First-principles data

- rutile TiO2 with 1 Zr for Ti in 16 formula units, stress-free, space group Fmm2, the ideal rutile cell's axes a ≤ b: GGA-PBEsol (remark: not checked against measurements) unit cell parameter a 4.609 Å, cell parameter along the b axis 4.609 Å, unit cell parameter c 2.962 Å, volume per formula unit 31.45 Å3, max(abs(α − 90°), abs(β − 90°), abs(γ − 90°)) 0.2 °
- LiAuSn intermetallic (space group P63/mmc, hexagonal), geometry optimized at the r²SCAN level: HSE ballistic conductance per unit area across the (0001) plane 0.639 ×10¹⁵ S/m², ballistic conductance per unit area across the (10-10) plane 0.488 ×10¹⁵ S/m², ballistic conductance per unit area across the (11-20) plane 0.487 ×10¹⁵ S/m², ballistic conductance per unit area across the (10-11) plane 0.577 ×10¹⁵ S/m²
- InGaZnO4 with an amorphous structure, Zn atom (bonded to 5 O; 3.46 Å from the defect) at an O vacancy (charge +2; the missing O was bonded to 1 In and 2 Zn; nearest metals In at 2.2 Å, Zn at 2.4 Å, Zn at 2.5 Å, Ga at 2.7 Å and Ga at 2.8 Å): r²SCAN (remark: not checked against measurements; a learned potential made the glass; without the cell's charged background, about 0.2 eV higher per unit of positive charge; with the core hole its sign may differ) ΔE_B(Zn 1s, initial state) with respect to the pristine-film Zn average -0.14 eV, initial-state Zn 1s core-level binding energy shift relative to the same atom in the defect-free structure -0.18 eV
- reaction Ir(CH2CHCHCH2)(Cp)* + O* → Ir(cyclo[CCHCHCHCH])(CH2CHCHCH2)* + OH* on Ir(111): optB88-vdW//rev-vdW-DF2 (remark: this method puts whole depositions too far uphill) reaction energy with each species adsorbed separately -2.65 eV